a free-standing (001) film of 2 cation layers cut from polar orthorhombic (Pca21) ZrO2, polar axis c, with 1 × (F⁻ added on the positive face and O replaced by F on the negative face) per 27 Å² cell, faces named by its polarization as cut; r2SCAN+rVV10 (remark: not checked against measurements; the film left that phase as it relaxed, and what it became depends on the search); cation layer 1 effective coordination number (layers numbered from the +P face): 4.7; cation layer 2 effective coordination number (layers numbered from the +P face): 5.8
unsupported 4-cation-layer HfO₂ (110) slab cleaved from the tetragonal P42/nmc phase, indexed to lattice parameters 3.6, 3.6 and 5.2 Å, clean slab with relaxed in-plane lattice vectors, no symmetry breaking allowed, areas of the bulk-truncated slab; r2SCAN+rVV10 (remark: not checked against measurements; keeps its phase only while its symmetry is held); effective coordination number (ECoN) of cation layer 1, counted from the surface (average of the two surfaces): 5.1; effective coordination number (ECoN) of cation layer 2, counted from the surface (average of the two surfaces): 6.6
unsupported 5-cation-layer Hf₀.₅Zr₀.₅O₂ (101) slab cleaved from the tetragonal P42/nmc phase, indexed on a 3.6 × 3.6 × 5.2 Å cell, Hf and Zr in alternate planes, in-plane lattice relaxed, with areas as cut, bare; r2SCAN+rVV10 (remark: not checked against measurements); effective coordination number in cation layer 1, counted from the surface with the higher vacuum level: 6.6; effective coordination number in cation layer 2, counted from the surface with the higher vacuum level: 7.1; effective coordination number in cation layer 3, counted from the surface with the higher vacuum level: 6.9; effective coordination number in cation layer 4, counted from the surface with the higher vacuum level: 7.2; effective coordination number in cation layer 5, counted from the surface with the higher vacuum level: 6.6